α-cristobalite SiO2(101) with 4.9 single silanols per nm², surface O atom (bonded to Si, and to Ga of the adsorbate; 0.4 Å below the adsorbate-free surface's top heavy atom) beside the adsorbed product of the step O-GaCl2* + Sb(SiMe3)3 → O-GaCl(Sb(SiMe3)2)* + SiMe3Cl (earlier: GaCl3 monomer binds at O-H and loses Cl as HCl), coverage 0.61 per nm² by r2SCAN ΔSCF on r2SCAN+rVV10 geometries (remark: its lab check passed, but had no case like this; the product may have lower forms) => initial-state O 1s chemical shift referenced to the substrate signal -0.76 eV